DFT results

Calculations on the bond scission of adsorbed AlCl2 that gives AlCl* and Cl* on molybdenum (111) with optB88-vdW//rev-vdW-DF2 (remark: the same calculation in rev-vdW-DF2 missed its lab check) yield an intrinsic activation energy of the surface step, from the adsorbed reactant of 0.14 eV.
With optB88-vdW//rev-vdW-DF2, we obtain for the reaction cyclo[CH(O)CH2CH2CHCHCH2CH2CH]* → cod* + O* on Ru(0001) (cod: 1,5-cyclooctadiene) (remark: the same calculation in rev-vdW-DF2 missed its lab check) an intrinsic activation energy of the surface step, from the adsorbed reactant of 0.57 eV.